Simulation summary

A (100)-oriented surface of Ta8Ag (I4/mmm) (9.6 Å thick film) was studied in DFT (PBEsol), where its surface formation energy equals 3.3 J m-2.